Simulation summary

Crystal & Space group & Method & Remark & Energy of mixing from YN and AlN in the Fm-3m structure [meV/atom] \\
\hline
Y3AlN4 & Pm-3m & DFT (LDA) & doubtful: it includes the strain energy of another functional's geometry & 301.8 \\
YAlN2 & P4/mmm & PET-OMat-S (machine-learned potential) & - & 460.7 \\